{"formula": "low-density non-crystalline InGaZnO₄ (mass density 4.75 g/cm³)", "case": "In atom (bonded to 5 O and 1 H; to 5 O without the defect; 1.90 Å from the defect) at interstitial H (charge -1; as H on metal; nearest metals Zn at 1.7 Å, In at 1.9 Å, In at 3.4 Å, Zn at 3.5 Å and Ga at 3.5 Å)", "xc": "HSE06 on r2SCAN geometries", "remark": "such values missed their lab check, which had only other elements; a learned potential made the glass; usually not the lowest form at this charge; includes a lasting rearrangement of the glass", "quadrupole coupling C_Q of ¹¹⁵In [MHz]": 332}